Within GGA-PBEsol, CoPd<sub>2</sub>Zn<sub>3</sub> in No. 123 is found to have a volume of 12.8 Å³/atom.

Au<sub>5</sub>VO<sub>4</sub> in No. 2 was studied in r2SCAN+U, where its formation energy equals -0.81 eV/atom.

Within r²SCAN, LiBe<sub>4</sub>BN<sub>4</sub> in No. 166 is found to have a shear modulus of 55 GPa and a Young's modulus of 147 GPa.

Within r²SCAN, Mn<sub>2</sub>FeS<sub>3</sub> in No. 139 is found to have a computed band gap of 0.26 eV.

Tm<sub>2</sub>S<sub>3</sub> in No. 62 was studied in the RPA on two polymorphs, where its correction by the RPA to the energy above the start equals 0.0 meV per atom and its energy above the start by the RPA equals 0.0 meV per atom.

Cu<sub>2</sub>NiWO<sub>5</sub> in No. 11 was studied in r2SCAN+U, where its formation energy equals -1.33 eV/atom.

Within r²SCAN, Co3Ni4Pt in P4/mmm is found to have a density of 11.09 g/cm³, an energy above competing phases of 35 meV/atom, a cohesive energy of 4.84 eV/atom and a states at Fermi level of 0.75 per eV per atom.

orthorhombic antiperovskite Ba<sub>3</sub>SiO(100) surface was studied in r2SCAN+rVV10, where its ionization energy equals 1.77 eV.

Within r²SCAN, SrYMgZr2N5 in P3m1 is found to have a density of 5.41 g/cm³, an energy above competing phases of 70 meV/atom and a cohesive energy of 5.89 eV/atom.

Within r2SCAN+rVV10, Cs<sub>2</sub>OsBr<sub>6</sub> in No. 139 is found to have a largest atomic moment of 1.27 μB, a magnetisation of 0.00 T and a lead of parallel spins over the best other order of -14 meV per magnetic atom.

CoO<sub>2</sub> in No. 122 was studied in r2SCAN+U, where its shear modulus equals 10 GPa and its Young's modulus equals 21 GPa.

Within r²SCAN, Na<sub>2</sub>CoAlO<sub>4</sub>(01-18) surface in No. 166 (without spin polarization) is found to have an ionization energy of 3.65 eV.

CaSn<sub>2</sub> in No. 166 was studied in GGA-PBEsol, where its density equals 5.03 g/cm³, its energy above competing phases equals 35 meV/atom and its states at Fermi level equals 0.21 per eV per atom.

Within r²SCAN, Mn<sub>3</sub>Co(100) surface in No. 136 is found to have a work function of 4.39 eV.

Within r2SCAN+rVV10, the (001) surface of Mn2(CN2)S2 in C2/m is found to have a surface energy of 0.15 J/m2.

Sc<sub>6</sub>Os<sub>7</sub>Al<sub>8</sub>Si<sub>8</sub> in No. 225 was studied in r²SCAN, where its volume equals 15.3 Å³/atom.

V<sub>4</sub>CrRh in No. 156 was studied in r²SCAN, where its largest atomic moment equals 1.26 μB, its magnetisation equals 0.07 T, its size of the spin polarisation at Fermi level equals 7 % and its lead of parallel spins over the best other order equals -5 meV per magnetic atom.

Measurements on Ge (Fd-3m) find a surface energy of 1.06 J/m² ({111} implied). Within r²SCAN, hexagonal-diamond Ge(11-20) surface in No. 194 is found to have a surface energy of 1.03 J/m2.

Mg2Si2As3P in C2 was studied in r²SCAN, where its bulk modulus equals 69 GPa.

Within r2SCAN+rVV10, GeV<sub>2</sub>O<sub>7</sub> in No. 113 is found to have a volume of 14.1 Å³/atom.

Within r2SCAN+rVV10, CrVTe4 in P2/m is found to have a volume of 26.2 Å³/atom.

BiTi<sub>2</sub>O<sub>6</sub> in No. 12 was studied in r2SCAN+rVV10, where its density equals 6.32 g/cm³, its energy above competing phases equals 46 meV/atom and its cohesive energy equals 5.89 eV/atom.

Within r²SCAN, La<sub>2</sub>AuGe<sub>2</sub> in No. 141 is found to have a largest atomic moment of 0.06 μB, a magnetisation of 0.00 T, a size of the spin polarisation at Fermi level of 3 % and a lead of parallel spins over the best other order of 6.3 meV per magnetic atom.

Within r²SCAN, Cr<sub>2</sub>Zn(10-12) surface in No. 164 is found to have a surface energy of 1.72 J/m2.